YScInN3 (Imm2, #44) | r²SCAN | computed band gap 1.6 eV
Ta3N5 (Cmcm, #63), +1.6% biaxial strain in the (001) plane | PBEsol | computed band gap 1.2 eV
Cs2PtBr6 (Fm-3m, #225), on the lattice of Cs2PtI6 | HSE06@PBE | computed band gap 2.7 eV
4H-BaRuO3 (P63/mmc), +1.5% biaxial strain in the (0001) plane | PBEsol | computed band gap 0.0 eV